DFT results

compound	symmetry	theory	refractive index at long wavelengths	electronic permittivity	refractive index at 589 nm	birefringence at long wavelengths	birefringence at 589 nm	Abbe number
HoSbO₄	P2₁/c, no. 14	r²SCAN shifted to the HSE06 gap	1.94	3.77	1.97	0.044	0.045	41